First-principles data

CdO2 [Pnnm, orthorhombic] was studied in r²SCAN+rVV10, where its bulk modulus B_0 equals 131 GPa.
Li2MgSiTe4 [I-4, tetragonal] was studied in r2SCAN, where its bulk modulus B_0 equals 28 GPa.
Within r2SCAN, YZr36Ni11N12 [Pmm2, orthorhombic] is found to have a bulk modulus B_0 of 157 GPa.
Ba7Hf4O13 [I4/mmm, tetragonal] was studied in r2SCAN, where its bulk modulus B_0 equals 66 GPa.
AlNb3O6 [P6322, hexagonal] was studied in r2SCAN, where its bulk modulus B_0 equals 183 GPa.
W5Re2C7 [C2] was studied in r2SCAN, where its bulk modulus B_0 equals 415 GPa.
Within r²SCAN+rVV10, Ge2ClF3 [P212121, orthorhombic] is found to have a bulk modulus B_0 of 13 GPa.
BaRuIrB2 [I-4m2] was studied in r2SCAN, where its bulk modulus B_0 equals 96 GPa.
Experimentally, WS2 (P63/mmc) has a bulk modulus of 61 GPa. Within r²SCAN+rVV10, 2H-WS2 [P63/mmc, hexagonal] is found to have a bulk modulus B_0 of 61 GPa.
Gd8Si4O19 [P1] was studied in r2SCAN, where its bulk modulus B_0 equals 125 GPa.
Within r²SCAN+rVV10, Sr2HgBi [P4/mmm, tetragonal] is found to have a bulk modulus B_0 of 35 GPa.
K9Al3H4F14 [P21/c, monoclinic] was studied in r2SCAN, where its bulk modulus B_0 equals 39 GPa.
Hf3Ta2Si3N [P63/mcm] was studied in r2SCAN, where its bulk modulus B_0 equals 204 GPa.
V9W3Au6C8 [P31m, trigonal] was studied in r2SCAN, where its bulk modulus B_0 equals 217 GPa.
Within r²SCAN+rVV10, Ra(NO3)2 [P-1, triclinic] is found to have a bulk modulus B_0 of 34 GPa.
Within r²SCAN+rVV10, RbAl6O2N5 [P-4m2, tetragonal] is found to have a bulk modulus B_0 of 155 GPa.
Mg3Hf4Co4Cu3Sb7 [R3, rhombohedral] was studied in r2SCAN, where its bulk modulus B_0 equals 112 GPa.
In7GeCAs7S32 [P1, triclinic] was studied in r²SCAN+rVV10, where its bulk modulus B_0 equals 25 GPa.
Ti5TaPd8 [Pmmm, orthorhombic] was studied in r2SCAN, where its bulk modulus B_0 equals 173 GPa.
Within r2SCAN, Zr8Ga3Ge11BiTe [Amm2, orthorhombic] is found to have a bulk modulus B_0 of 109 GPa.
Within r2SCAN, PaPt2In [P21/m, monoclinic] is found to have a bulk modulus B_0 of 117 GPa.
Cu5MnSe4 [Imma] was studied in r2SCAN, where its bulk modulus B_0 equals 73 GPa.
Within r²SCAN+rVV10, Hg2Cd5Zn2Te3Se6 [C2, monoclinic] is found to have a bulk modulus B_0 of 51 GPa.
Within r2SCAN, Ca2Hf3C3O2 [I4/mmm, tetragonal] is found to have a bulk modulus B_0 of 174 GPa.